Simulation summary

the gas-phase insertion Nb(CH3)3Cl2 + SiH2 → Nb(SiH2Cl)(CH3)3Cl
functional: ωB97X-D3(BJ)
remark: the bond is only partly broken in the product
Hirshfeld charge on the Nb in the product: 0.65 e
Hirshfeld charge on the Si in the product: 0.18 e

the gas-phase addition Nb((CH3)3CN)(N(CH3)2)3 + NH3 → Nb((CH3)3CNH)(N(CH3)2)3(NH2)
functional: ωB97X-D3(BJ)
Hirshfeld charge on the Nb in the product: 0.85 e